Q: What does r2SCAN+rVV10 give for interstitial H near the interface of amorphous Al2O3 on monolayer MoS2 (2.4 Å into the amorphous Al2O3 from interface 1, bonded to 1 O at charge +1, bonded to 1 H at charge -1) (remark: one site in one model; shallow levels aren't counted; its depth differs with its charge)?
A: The thermodynamically stable charge state over the entire 1L-MoS2 band gap is 1 e.